## Li2AlGaI8 [C2], +1.5% uniaxial strain along [001]
r2SCAN results
lowest ω_opt(Γ) (< 0 if imaginary): 23.36 1/cm
direction-averaged optical dielectric constant: 3.314
zero-frequency electronic refractive index (directional average): 1.821

## BaIn2Ga2 [I4/mmm], at 4 GPa
HSE06 results
lowest ω_opt(Γ) (< 0 if imaginary): 27.58 1/cm

## Hg₄ZnSe₂Te₃ [Imm2], +4.5% shear, axes [001] and [010]
r2SCAN results
lowest ω_opt(Γ) (< 0 if imaginary): 10.69 1/cm

## LaScPt₂Zn [I4̄m2], -3% (001) biaxial strain
r2SCAN results
lowest ω_opt(Γ) (< 0 if imaginary): 73.23 1/cm

## NbW₃MoC₅ [P3m1]
PET-OMat-S (machine-learned potential) results
lowest ω_opt(Γ) (< 0 if imaginary): 89.12 1/cm

## HfIn₃N₄ [Pm3̄m], +1.6% biaxial strain in (110), no Poisson relaxation
GFN1-xTB (tight binding) results
lowest ω_opt(Γ) (< 0 if imaginary): -193.9 1/cm

## Zr4CdGa [I422], +2% uniaxial strain along [110]
PBEsol results
lowest ω_opt(Γ) (< 0 if imaginary): 85.91 1/cm

## AgBiF₄ [I4₁/amd], +2.4% (001) biaxial strain
HSE06 results
lowest ω_opt(Γ) (< 0 if imaginary): -70.83 1/cm

## NaBHfO₄ [I4̄], keeping the NaBTiO₄ lattice
HSE06 results
lowest ω_opt(Γ) (< 0 if imaginary): 110.8 1/cm

## Sc₆SbAs₃Se₂ [C2]
r2SCAN results
lowest ω_opt(Γ) (< 0 if imaginary): 101.5 1/cm

## Ga₄P₂AsSb [P3m1], uniaxial strain ε = -1% along [11̄00]
GFN1-xTB (tight binding) results
lowest ω_opt(Γ) (< 0 if imaginary): 30.59 1/cm

## ZnSiAs2 [R3m], at 3 GPa
PET-OMat-S (machine-learned potential) results
lowest ω_opt(Γ) (< 0 if imaginary): 53.10 1/cm

## Au2Al2Se3S [Pm]
r2SCAN+D3(BJ) results
lowest ω_opt(Γ) (< 0 if imaginary): 44.58 1/cm

## ZrCu4Sn [F-43m]
PBEsol results
lowest ω_opt(Γ) (< 0 if imaginary): 82.58 1/cm

## BaTiAs₂ [P6₃/mmc]
HSE06 results
lowest ω_opt(Γ) (< 0 if imaginary): 66.63 1/cm

## ordered In₀.₇₅Al₀.₂₅P [I4̄2m]
HSE06 results
lowest ω_opt(Γ) (< 0 if imaginary): 79.74 1/cm

## La₂AuAg₃ [Pmm2], 3 GPa
r2SCAN results
lowest ω_opt(Γ) (< 0 if imaginary): 54.58 1/cm

## LuBS3 [C2/m]
PET-OMAD-S (machine-learned potential) results
lowest ω_opt(Γ) (< 0 if imaginary): 74.57 1/cm

## Ca4Cu3AuGa2 [Cm], +1% biaxial strain in the (001) plane
PBEsol results
lowest ω_opt(Γ) (< 0 if imaginary): 59.99 1/cm

## BaAl₂Se₄ [Ama2]
r2SCAN results
lowest ω_opt(Γ) (< 0 if imaginary): -38.98 1/cm
direction-averaged optical dielectric constant: 4.761
zero-frequency electronic refractive index (directional average): 2.182

## As4S5 [P21/m]
rVV10 results
lowest ω_opt(Γ) (< 0 if imaginary): 30.84 1/cm

## CrB-type VB [Cmcm], -2.4% uniaxial strain along [010], other dimensions held
HISS results
lowest ω_opt(Γ) (< 0 if imaginary): 248.3 1/cm

## NaMgAsO₄ [I4̄]
SevenNet-0 (machine-learned potential) results
lowest ω_opt(Γ) (< 0 if imaginary): 138.1 1/cm

## In2AlGaS6 [P1], on the lattice of In2AlGaSe6
PBEsol results
lowest ω_opt(Γ) (< 0 if imaginary): 51.41 1/cm
direction-averaged optical dielectric constant: 5.644
zero-frequency electronic refractive index (directional average): 2.376

## CdSnZn₂Te₄ [C2/m], +3% (010) biaxial strain
HISS results
remark: doubtful: this method may have relaxed the cell to another structure than the given one
lowest ω_opt(Γ) (< 0 if imaginary): -36.47 1/cm

## infinite-layer CaCuO₂
r2SCAN results
lowest ω_opt(Γ) (< 0 if imaginary): 142.0 1/cm

## ZnAl4As4S [R3m], +1.6% biaxial strain in the (0001) plane
r2SCAN results
lowest ω_opt(Γ) (< 0 if imaginary): 53.98 1/cm
direction-averaged optical dielectric constant: 7.732
zero-frequency electronic refractive index (directional average): 2.781

## Ta₂CoAl₃ [R3̄m]
PBEsol results
lowest ω_opt(Γ) (< 0 if imaginary): 105.7 1/cm

## IrPdCuGa [F4̄3m], -2% (001) biaxial strain
PBEsol results
lowest ω_opt(Γ) (< 0 if imaginary): 134.8 1/cm

## AgGaGeSe4 [I-4], +2.4% uniaxial strain along [100]
r2SCAN results
lowest ω_opt(Γ) (< 0 if imaginary): 46.32 1/cm
direction-averaged optical dielectric constant: 7.457
zero-frequency electronic refractive index (directional average): 2.731

## ordered Mg₁.₇₅Zn₀.₂₅Sn [P4̄3m], keeping the Mg₇ZnGe₄ lattice
HSE06 results
lowest ω_opt(Γ) (< 0 if imaginary): 47.58 1/cm

## Ca₄NSbTe [Cmcm]
PET-OMAD-S (machine-learned potential) results
lowest ω_opt(Γ) (< 0 if imaginary): 78.27 1/cm